Simulation summary

Formula & Symmetry & Case & Method & Remark & ²⁷Al isotropic hyperfine coupling constant [MHz] & Axial part b of the aluminum-27 hyperfine interaction (A∥ = A$_{iso}$ + 2b) [MHz] \\
\hline
wurtzite AlN & P6$_{3}$mc, hexagonal & point defect Cd$_{Al}$, charge +1, spin 1, about C1 symmetry, nucleus: Al with 4 N at 1.87 to 1.89 Å, 1.89 Å from the atom with the most spin, the lower in isotropic coupling's size of 2 such & HSE06 & the isotropic part lacks core polarization & -11.0 & 0.29 \\
corundum (Al$_{2}$O$_{3}$) & - & nearest-neighbor Mg$_{Al}$–N$_{O}$ pair, charge +1, spin 1/2, about C1 symmetry, nucleus: Al with 6 O at 1.83 to 1.98 Å, 2.84 Å from the atom with the most spin & HSE06 & the isotropic part lacks core polarization & 18.7 & 2.43 \\